Simulation summary

Formula; Symmetry; System; Theory; Electronic DOS in a window of about ±0.4 eV centered on the Fermi energy [states/eV per atom]
CaYSeS; #99; 4 + 4 superlattice; HSE06; 0.260